Calculated properties

formula & space group & system & method & remark & result \\
\hline
monoclinic HfO2 & P21/c & S on O's site next to Sn on Hf's site, charge +2, on the O site with 3 Hf at 2.04 to 2.14 Å, atom: Hf with 6 O at 2.02 to 2.27 Å and 1 S at 2.48 Å, 2.3 Å from the defect & PBEsol ΔSCF on r²SCAN geometries & such values missed their lab check, which had only other elements; the frozen core may make Hf's shifts 10 to 20% too large & core-level Hf 4f binding-energy shift (relative to the perfect crystal) 0.35 eV \\
a-Hf$_{0.5}$Zr$_{0.5}$O$_{2}$ on a-SiO$_{2}$ & - & Hf atom (bonded to 6 O at 1.99 to 2.15 Å; 3.7 Å from the defect's centre; 3.3 Å into the amorphous Hf0.5Zr0.5O2 from the interface) at interstitial H (charge +1; 4.6 Å into the amorphous Hf0.5Zr0.5O2 from the interface) in a stack & PBEsol ΔSCF on HSE06 geometries & atoms' shifts narrowly missed their lab check; one small model of the interface; the frozen core made Hf's shifts 21% too large in test molecules & core-level Hf 4f binding-energy shift (relative to the same atom without the defect) 0.17 eV; initial-state part of the Hf 4f shift (relative to the same atom without the defect) 0.19 eV; final-state (screening) part of the Hf 4f shift (relative to the same atom without the defect) -0.02 eV \\
m-HfO$_{2}$(001) on a-SiO$_{2}$ & - & Hf atom (bonded to 7 O at 2.00 to 2.80 Å; 4.0 Å from the defect's centre; 1.5 Å into the monoclinic HfO2 from the interface) at an O vacancy with added N (charge +3; 0.6 Å into the amorphous SiO2 from the interface) in a stack & r²SCAN ΔSCF on HSE06 geometries & atoms' shifts narrowly missed their lab check; one small model of the interface; includes a wider rearrangement of the stack; atoms move off their sites; the atoms were relaxed in a higher electronic state; the frozen core made Hf's shifts 21% too large in test molecules & core-level Hf 4f binding-energy shift (relative to the mean line inside the monoclinic HfO2 without the defect) 1.17 eV \\